| formula | space group | case | method | remark | ΔEf [eV per atom] | measured |
|---|---|---|---|---|---|---|
| ordered InSe0.5S0.5 | R3m | sheet, 1 monolayer | rVV10 | doubtful: it includes the strain energy of another functional's geometry | -0.46 | - |
| InGaS2 | Pmn21 | - | DFT (PBE) | doubtful: it includes the strain energy of another functional's geometry | -0.51 | - |
| Al2CS | R3m | - | DFT (PBE) | - | -0.48 | - |
| GeSi2 | C2/m | - | AM05 | doubtful: it includes the strain energy of another functional's geometry | 0.02 | - |
| PtCu | P-6m2 | - | optB88-vdW | doubtful: it includes the strain energy of another functional's geometry | -0.14 | - |
| cubic cesium lead bromide | - | - | MACE-MPA-0 (machine-learned potential) | - | -1.46 | - |
| HfZrO4 | I41/a | - | RPBE | doubtful: it includes the strain energy of another functional's geometry | -3.25 | - |
| ordered SnSe0.625S0.375 | Cm | - | rev-vdW-DF2 | - | -0.52 | - |
| ordered In0.5Al0.5N | P3m1 | - | DFT (PBE) | - | -0.53 | - |
| PdNb2S3Se3 | Cm | sheet, 1 monolayer | PBE+D3(BJ) | - | -0.70 | - |
| Li8Ag4Bi3Sb | P-43m | - | AM05 | doubtful: it includes the strain energy of another functional's geometry | -0.37 | - |
| Ba4Zr2SnPbO12 | I4/mmm | - | SevenNet-0 (machine-learned potential) | - | -2.63 | - |
| In3PSb2 | P3m1 | - | r2SCAN meta-GGA | - | -0.23 | - |
| tin dioxide | P3121 | - | r2SCAN meta-GGA | doubtful: it includes the strain energy of another functional's geometry | -1.46 | SnO2 (tetragonal, P42/mnm): formation enthalpy = -580.7 kJ/mol (298 K) |
| RbCu3S2 | C2/m | - | PET-MAD-S 1.6 (machine-learned potential) | - | -0.60 | - |
| MnFePdNi2Pt3 | Amm2 | - | MACE-MPA-0 (machine-learned potential) | - | -0.24 | - |
| fluorite-type CoSi2 | Fm-3m | - | DFT-LDA | doubtful: it includes the strain energy of another functional's geometry | -0.60 | formation enthalpy = -24.6 kcal/mol, or -0.356 eV/atom (298 K) |
| Sb4Se3Te3 | C2/m | - | DFT (PBE) | - | -0.18 | - |
| Cs4Sn3PbI12 | I4/m | - | DFT (PBE) | - | -1.09 | - |
| ThMn2Ge2 | I4/mmm | - | SevenNet-l3i5 (machine-learned potential) | - | -0.50 | - |
| L12 TiPt3 | - | - | optB88-vdW | doubtful: it includes the strain energy of another functional's geometry | -0.87 | - |
| CuPt-ordered InP0.5As0.5 | - | - | PET-OMat-S (machine-learned potential) | - | -0.23 | - |
| ordered Sb4Te1.5Se1.5 | C2/m | - | DFT-LDA | - | -0.12 | - |
| ordered In0.5Al1.5O3 | R3 | - | PBE+D3 | doubtful: it includes the strain energy of another functional's geometry | -2.67 | - |